Simulation summary

We ran r2SCAN on an added Ni atom in a-SiO2 (total cell charge -1, mean over cells of the lowest-energy site) (remark: this method missed its lab check; a learned potential made the glass) and found that its shortest Ni–X distance (X = any atom) is 1.85 Å.
When Ni on Ru's site at the antiphase boundary on (110) in ruthenium aluminide (RuAl) (space group Pm-3m) (displacement vector 1/2[1-11], after lateral displacement from the ideal structure) is calculated with r2SCAN, the d_min(Ni–X) at the site nearest the fault plane, X = any neighboring atom is 2.547 Å, the Ni nearest-neighbour distance far from the fault plane is 2.582 Å and the relaxation volume far from the fault is -2.6 Å3.
When Ni on Al's site at the top of the slip by 1/6[11-2] on (111) in aluminum (Al) (space group Fm-3m) is calculated with r2SCAN, the d_min(Ni–X) at the site nearest the fault plane, X = any neighboring atom is 2.591 Å, the Ni nearest-neighbour distance far from the fault plane is 2.74 Å and the relaxation volume far from the fault is -8.9 Å3.
When interstitial Ni at the 90° Shockley partial in silicon (Si) (space group Fd-3m) (Burgers vector 1/6⟨112⟩, line along ⟨110⟩, glide plane (111), core structure: glide set, with the double-period reconstruction, one defect per 15.4 Å of line) is calculated with r2SCAN, the nearest-neighbour distance of Ni in the bulk, charge state 0 is 2.29 Å, the Löwdin atomic charge on Ni in the bulk (q = 0) is 0.51 e and the relaxation volume in the bulk, charge state 0 is 4.3 Å3.